Computed values

Na3VOS3 (Cmc21) | r²SCAN (remark: signs depend on the cell's orientation) | Pockels coefficient (r51) -2.50 pm/V | Pockels coefficient (r42) -2.26 pm/V | Pockels coefficient (r13) -1.38 pm/V | Pockels coefficient (r33) 0.89 pm/V | Pockels coefficient (r23) -0.87 pm/V
ZnTiSb2O6 (P1) | r²SCAN (remark: signs depend on the cell's orientation) | Pockels coefficient (r41) -4.26 pm/V | Pockels coefficient (r42) 3.25 pm/V | Pockels coefficient (r23) 2.12 pm/V | Pockels coefficient (r32) -1.79 pm/V | Pockels coefficient (r43) -1.49 pm/V | Pockels coefficient (r33) 1.45 pm/V
P3 Rh1 Si3 (P21) | r²SCAN (remark: signs depend on the cell's orientation) | Pockels coefficient (r22) -0.94 pm/V | Pockels coefficient (r41) -0.48 pm/V | Pockels coefficient (r63) -0.43 pm/V | Pockels coefficient (r52) -0.42 pm/V | Pockels coefficient (r12) 0.14 pm/V | Pockels coefficient (r32) 0.12 pm/V
Cd1 Se1 Te1 Zn1 (Cc) | r²SCAN and r²SCAN+rVV10 (remark: signs depend on the cell's orientation) | Pockels coefficient (r23) -3.88 pm/V | Pockels coefficient (r13) 3.88 pm/V | Pockels coefficient (r42) -3.76 pm/V | Pockels coefficient (r51) 3.74 pm/V | Pockels coefficient (r11) 0.29 pm/V | Pockels coefficient (r31) 0.25 pm/V
SrGaGeH (P3m1) | r²SCAN (remark: signs depend on the cell's orientation) | Pockels coefficient (r33) -2.01 pm/V | Pockels coefficient (r13) -0.93 pm/V | Pockels coefficient (r51) -0.50 pm/V | Pockels coefficient (r22) 0.21 pm/V
As1 Ge2 P3 Zn2 (C2) | r²SCAN (remark: signs depend on the cell's orientation) | Pockels coefficient (r63) 1.81 pm/V | Pockels coefficient (r22) 0.07 pm/V
benitoite-type TlGe3TaO9 | r²SCAN (remark: signs depend on the cell's orientation) | Pockels coefficient (r22) -5.30 pm/V
Ba1 Mg3 N4 Ti1 (Cm) | r²SCAN (remark: signs depend on the cell's orientation) | Pockels coefficient (r42) -4.36 pm/V | Pockels coefficient (r23) -4.12 pm/V | Pockels coefficient (r31) -4.07 pm/V | Pockels coefficient (r53) -3.01 pm/V | Pockels coefficient (r33) -1.64 pm/V | Pockels coefficient (r62) 1.37 pm/V
Nb2 O12 S1 Si2 (Cc) | r²SCAN (remark: signs depend on the cell's orientation) | Pockels coefficient (r53) 0.49 pm/V | Pockels coefficient (r62) 0.45 pm/V | Pockels coefficient (r21) 0.19 pm/V | Pockels coefficient (r51) 0.02 pm/V
Fe1 P4 Si4 (P1) | r²SCAN (remark: signs depend on the cell's orientation) | Pockels coefficient (r22) 0.87 pm/V | Pockels coefficient (r11) 0.67 pm/V | Pockels coefficient (r12) 0.54 pm/V | Pockels coefficient (r32) 0.49 pm/V | Pockels coefficient (r33) 0.41 pm/V | Pockels coefficient (r23) 0.28 pm/V
Ba1 Mo2 O11 Se2 (Cmc21) | r²SCAN (remark: signs depend on the cell's orientation) | Pockels coefficient (r33) 12.0 pm/V | Pockels coefficient (r51) 3.22 pm/V | Pockels coefficient (r23) -2.44 pm/V | Pockels coefficient (r42) -1.00 pm/V | Pockels coefficient (r13) -0.41 pm/V
Ba1 O6 Pt1 Te1 (P312) | r²SCAN (remark: signs depend on the cell's orientation) | Pockels coefficient (r22) -0.39 pm/V | Pockels coefficient (r41) -0.17 pm/V
Ga4 Ge1 S7 (Pc) | r²SCAN (remark: signs depend on the cell's orientation) | Pockels coefficient (r21) 0.08 pm/V | Pockels coefficient (r53) 0.07 pm/V | Pockels coefficient (r11) -0.01 pm/V | Pockels coefficient (r62) 0.00 pm/V
CaAl2SiO6 (C2) | r²SCAN (remark: signs depend on the cell's orientation) | Pockels coefficient (r52) 0.02 pm/V | Pockels coefficient (r61) -0.02 pm/V
ε-VO(PO4) (Cc) | r²SCAN (remark: signs depend on the cell's orientation) | Pockels coefficient (r33) 10.3 pm/V | Pockels coefficient (r11) 8.10 pm/V | Pockels coefficient (r51) 3.33 pm/V | Pockels coefficient (r42) 2.78 pm/V | Pockels coefficient (r31) -2.25 pm/V | Pockels coefficient (r62) 1.40 pm/V
Al1 Li1 Si1 (F-43m) | r²SCAN (remark: signs depend on the cell's orientation) | Pockels coefficient (r41) 1.21 pm/V
PbTeO3 (P41) | r²SCAN (remark: signs depend on the cell's orientation) | Pockels coefficient (r33) -4.39 pm/V | Pockels coefficient (r13) -1.29 pm/V | Pockels coefficient (r51) 0.08 pm/V | Pockels coefficient (r41) 0.06 pm/V
K1 La1 Se4 Si1 (P21) | r²SCAN and r²SCAN+rVV10 (remark: signs depend on the cell's orientation) | Pockels coefficient (r32) 1.53 pm/V | Pockels coefficient (r12) 1.28 pm/V | Pockels coefficient (r22) -0.82 pm/V | Pockels coefficient (r52) -0.65 pm/V | Pockels coefficient (r61) 0.63 pm/V | Pockels coefficient (r43) 0.45 pm/V
Co1 O4 Sr1 Y1 (I4mm) | r²SCAN and r²SCAN+U (remark: signs depend on the cell's orientation) | Pockels coefficient (r13) 6.32 pm/V | Pockels coefficient (r51) 3.71 pm/V | Pockels coefficient (r33) -0.18 pm/V
Mo1 S4 Se4 W3 (P3m1) | r²SCAN and r²SCAN+rVV10 (remark: signs depend on the cell's orientation) | Pockels coefficient (r33) -0.13 pm/V | Pockels coefficient (r22) 0.09 pm/V | Pockels coefficient (r51) -0.02 pm/V | Pockels coefficient (r13) -0.01 pm/V
As6 Ba2 O11 (P1) | r²SCAN (remark: signs depend on the cell's orientation) | Pockels coefficient (r23) -3.59 pm/V | Pockels coefficient (r22) -3.06 pm/V | Pockels coefficient (r42) -2.51 pm/V | Pockels coefficient (r12) -2.39 pm/V | Pockels coefficient (r32) -2.39 pm/V | Pockels coefficient (r43) -2.31 pm/V
ZnAlBS4 (I-4) | r²SCAN (remark: signs depend on the cell's orientation) | Pockels coefficient (r41) 1.60 pm/V | Pockels coefficient (r63) 0.83 pm/V | Pockels coefficient (r51) 0.19 pm/V | Pockels coefficient (r13) -0.01 pm/V
Ba5 In4 S7 Te4 (Imm2) | r²SCAN and r²SCAN+rVV10 (remark: signs depend on the cell's orientation) | Pockels coefficient (r23) -2.03 pm/V | Pockels coefficient (r42) -1.67 pm/V | Pockels coefficient (r33) 1.58 pm/V | Pockels coefficient (r13) -0.59 pm/V | Pockels coefficient (r51) -0.52 pm/V
BaBS3 (P1) | r²SCAN and r²SCAN+rVV10 (remark: signs depend on the cell's orientation) | Pockels coefficient (r41) 0.54 pm/V | Pockels coefficient (r21) 0.33 pm/V | Pockels coefficient (r53) 0.29 pm/V | Pockels coefficient (r33) -0.20 pm/V | Pockels coefficient (r31) -0.16 pm/V | Pockels coefficient (r11) -0.03 pm/V
Rb3VO(CO3)(O2)2 (Cm) | r²SCAN (remark: signs depend on the cell's orientation) | Pockels coefficient (r23) -1.47 pm/V | Pockels coefficient (r62) 1.11 pm/V | Pockels coefficient (r53) -1.03 pm/V | Pockels coefficient (r21) 0.74 pm/V
Li7 O6 Ta1 (R3) | r²SCAN (remark: signs depend on the cell's orientation) | Pockels coefficient (r22) 0.83 pm/V | Pockels coefficient (r33) 0.55 pm/V | Pockels coefficient (r51) 0.26 pm/V | Pockels coefficient (r11) 0.21 pm/V | Pockels coefficient (r41) -0.18 pm/V | Pockels coefficient (r13) -0.16 pm/V
Ag2 S2 Se2 Sn1 Sr1 (C2) | r²SCAN and r²SCAN+rVV10 (remark: signs depend on the cell's orientation) | Pockels coefficient (r43) 3.66 pm/V | Pockels coefficient (r32) 3.35 pm/V | Pockels coefficient (r12) -2.67 pm/V | Pockels coefficient (r61) -2.15 pm/V | Pockels coefficient (r22) 0.90 pm/V | Pockels coefficient (r41) -0.38 pm/V
Sr2GeSe4 (Ama2) | r²SCAN and r²SCAN+rVV10 (remark: signs depend on the cell's orientation) | Pockels coefficient (r42) 3.51 pm/V | Pockels coefficient (r23) 3.51 pm/V | Pockels coefficient (r51) -2.85 pm/V | Pockels coefficient (r13) -2.83 pm/V | Pockels coefficient (r33) 2.31 pm/V
Ag1 B1 S2 (P21) | r²SCAN (remark: signs depend on the cell's orientation) | Pockels coefficient (r52) 0.66 pm/V | Pockels coefficient (r41) -0.13 pm/V
C5H8LiNO4 (P1) | r²SCAN and r²SCAN+rVV10 (remark: signs depend on the cell's orientation) | Pockels coefficient (r22) 2.07 pm/V | Pockels coefficient (r32) -1.16 pm/V | Pockels coefficient (r31) -1.14 pm/V | Pockels coefficient (r63) 0.98 pm/V | Pockels coefficient (r11) 0.81 pm/V | Pockels coefficient (r21) 0.67 pm/V
Ca2 N1 Nb1 O3 (Cmc21) | r²SCAN (remark: signs depend on the cell's orientation) | Pockels coefficient (r33) 15.6 pm/V | Pockels coefficient (r13) 4.00 pm/V | Pockels coefficient (r23) 2.25 pm/V | Pockels coefficient (r51) 2.10 pm/V | Pockels coefficient (r42) 0.93 pm/V
C1 F1 K1 O3 Zn1 (P-6c2) | r²SCAN (remark: signs depend on the cell's orientation) | Pockels coefficient (r22) -0.98 pm/V